Formula  Symmetry  System  Method  Result
Mg2HgZnS4  I-42m  Au substituting for Zn, 1 in 5  HLE16  total spin magnetic moment of the cell 0.998 Bohr magnetons; maximum local spin moment 0.207 Bohr magnetons
orthorhombic Al9WTi2  Fmmm  -  r²SCAN  density of states within about 0.4 eV of the Fermi energy 0.275 states/eV per atom; mixing energy relative to TiAl3 and WAl3 in the I4/mmm structure -40.84 meV atom⁻¹
tetragonal Ag2Ti3  I4/mmm  -  r²SCAN+D3(BJ)  density of states within about 0.4 eV of the Fermi energy 1.013 states/eV per atom
TlIn4I5  Immm  (100) surface, 4.8 Å film  HSE06  ⟨d_NN⟩ 3.247 Å; separation of the film's two opposite outermost atomic planes 2.434 Å; shortest nearest-neighbor distance 3.221 Å